IrPd2Be3 intermetallic [P4/mmm, No. 123], (001) surface
functional: the study of adsorption in the RPA (on RPBE's orbitals and structures)
RPA energy of CO bound to a single surface atom minus that at its lowest-energy other site: -0.15 eV

Mo32OS63 [P3m1]
functional: r2SCAN+rVV10
volume: 18.0 Å3/atom